Task: estimate the anisotropic Eliashberg theory in PBEsol result for the Th-Tl compound ThTl$_3$ (space group Pm$\bar{3}$m).
Answer: superconducting transition temperature from anisotropic Eliashberg theory 0.2 K
As measured, ThTl3 (Pm-3m) has a superconducting temperature of 0.87 K.